Computed values

r2SCAN meta-GGA run on a-InGaZnO (In:Ga:Zn = 1:2:1), O atom (neighbours Ga at 1.85 Å (which has 4 O), Ga at 1.95 Å (4 O), Ga at 1.97 Å (4 O); 2.09 Å from the defect) at an O vacancy (charge +2; the missing O was bonded to 2 Ga and 1 Zn; nearest metals Ga at 1.9 Å, Zn at 2.3 Å, Ga at 2.6 Å, Zn at 3.2 Å and Zn at 3.2 Å) (remark: such values missed their lab check; a learned potential made the glass) finished: C_Q (e²qQ/h) of ¹⁷O = 6.32 MHz, EFG asymmetry parameter η = 0.08
HSE06 on r²SCAN geometries run on amorphous In-Zn mixed oxide with a molar In-to-Zn ratio of 5:1, O atom (bonded to 4 In at 2.11 to 2.29 Å), pristine structure from quench run 3 (remark: such values missed their lab check; a learned potential made the glass; the sign means little, as η is near 1) finished: C_Q (e²qQ/h) of ¹⁷O = -1.58 MHz